First-principles data

At the r²SCAN level, the Si_Hf-O_i complex in monoclinic hafnium dioxide (net charge 0, at the O lattice position having 4 Hf atoms 2.14 to 2.25 Å away) shows a Bader charge of Hf (one atom 3.2 Å from the defect's centre) of 2.65 e, a Bader charge of O (mean over 2 atoms 3.7 Å from the defect's centre) of -1.33 e, a Bader charge of Hf (mean over 2 atoms 3.7 Å from the defect's centre) of 2.64 e and a Bader charge of Hf (mean over 2 atoms 3.8 Å from the defect's centre) of 2.66 e.